Computed values

Crystal, Case, Theory, Remark, Binding energy to a neighbouring Ta vacancy (positive if they attract) [eV], Activation energy of the vacancy hop relative to Ta's own (barrier difference less binding) [eV]
Ge on Ta's site in amorphous TaC, mean over sites, PBEsol on r²SCAN geometries, not checked against measurements; a learned potential made the glass; some hops differ from the host atom's; only 2 sites gave a value; sites were chosen for an easy hop of the host's atom, 0.20, -1.64